Computed values

compound  symmetry  case  theory  remark  result
PdSn2  Fm-3m  -3% uniaxial strain along [001]  MS0  doubtful  E(ε) − E(0) 6.513 meV per atom
RbCdSbBr₃Cl₃  P1  +1.6% uniaxial strain along [100], other dimensions held  r2SCAN  -  E(ε) − E(0) 0.701 meV per atom; uniaxial normal stress (compression negative) 0.394 GPa
BaHBrCl  Pm, monoclinic  under biaxial strain of -0.5% in the (001) plane  PBEsol  doubtful: the cell may not be fully relaxed  E(ε) − E(0) 0.381 meV per atom; average in-plane stress (σ$_{xx}$ + σ$_{yy}$)/2 (tensile > 0) -0.120 GPa
ordered Sc$_{0.5}$Al$_{0.5}$N  R3m, rhombohedral  under biaxial strain of +1% in the (0001) plane  PBEsol  -  E(ε) − E(0) 2.368 meV per atom; average in-plane stress (σ$_{xx}$ + σ$_{yy}$)/2 (tensile > 0) 3.159 GPa
B$_{2}$NP  P3m1, trigonal  biaxially strained by +3% in the (11$\bar{2}$0) plane, cell otherwise fixed  PBEsol  -  E(ε) − E(0) 27.76 meV per atom; average in-plane stress (σ$_{xx}$ + σ$_{yy}$)/2 (tensile > 0) 15.85 GPa
ZnCdMg$_{2}$O$_{4}$  I$\bar{4}$2m, tetragonal  under biaxial strain of +2.4% in the (001) plane  r2SCAN  -  E(ε) − E(0) 3.369 meV per atom; average in-plane stress (σ$_{xx}$ + σ$_{yy}$)/2 (tensile > 0) 1.671 GPa
Nb$_{2}$Ba$_{2}$O$_{7}$  C2/m, monoclinic  uniaxial strain ε = -1.5% along [010]  r2SCAN  -  E(ε) − E(0) 0.242 meV per atom; uniaxial normal stress (compression negative) -0.246 GPa
wurtzite ZnS  P63mc  -2.4% uniaxial strain along [11-20], other dimensions held  PET-OMAD-S (machine-learned potential)  -  E(ε) − E(0) 4.522 meV per atom; uniaxial normal stress (compression negative) -3.184 GPa
CdAs$_{2}$  I4$_{1}$22, tetragonal  uniaxial [110] strain of -2.25%, laterally clamped  LDA  -  E(ε) − E(0) 3.278 meV per atom; uniaxial normal stress (compression negative) -1.977 GPa
ordered In$_{0.5}$Al$_{0.5}$P  I$\bar{4}$2d, tetragonal  under biaxial strain of -1.5% in the (001) plane  GFN1-xTB (tight binding)  -  E(ε) − E(0) 3.194 meV per atom; average in-plane stress (σ$_{xx}$ + σ$_{yy}$)/2 (tensile > 0) -1.461 GPa
InCoSi  P2$_{1}$/m, monoclinic  under biaxial strain of +2% in the (010) plane  PET-OMat-S (machine-learned potential)  -  E(ε) − E(0) 7.773 meV per atom; average in-plane stress (σ$_{xx}$ + σ$_{yy}$)/2 (tensile > 0) 3.702 GPa
delafossite AlCuO$_{2}$  R$\bar{3}$m, rhombohedral  uniaxial strain ε = -2% along [0001]  r2SCAN  -  E(ε) − E(0) 7.445 meV per atom; uniaxial normal stress (compression negative) -11.77 GPa
chalcopyrite ZnGeAs$_{2}$  I$\bar{4}$2d, tetragonal  uniaxial strain ε = -2% along [100]  SevenNet-0 (machine-learned potential)  -  E(ε) − E(0) 0.961 meV per atom; uniaxial normal stress (compression negative) -0.646 GPa
ZrTlLiF$_{6}$  P312, trigonal  under biaxial strain of -1.5% in the (0001) plane  r2SCAN  -  E(ε) − E(0) 1.302 meV per atom; average in-plane stress (σ$_{xx}$ + σ$_{yy}$)/2 (tensile > 0) -0.830 GPa
Al2WO6  P-31m  -2.4% biaxial strain in the (0001) plane  r2SCAN  -  E(ε) − E(0) 17.62 meV per atom; average in-plane stress (σ$_{xx}$ + σ$_{yy}$)/2 (tensile > 0) -13.01 GPa
Al$_{2}$GaIn$_{3}$N$_{6}$  P3m1, trigonal  under biaxial strain of +1.2% in the (0001) plane  PET-OMAD-S (machine-learned potential)  -  E(ε) − E(0) 3.463 meV per atom; average in-plane stress (σ$_{xx}$ + σ$_{yy}$)/2 (tensile > 0) 3.462 GPa